Simulation summary

| crystal | space group | system | method | remark | electronic density of states near the Fermi level (within about 0.4 eV) [states/eV per atom] |
|---|---|---|---|---|---|
| Ta2WN3 | No. 157 | point defect Mo_Ta, 1 out of 12 | DFT-PBEsol | doubtful: the cells may differ in a second way, such as a distortion that only some of them made, so their differences needn't come from the stated change | 0.415 |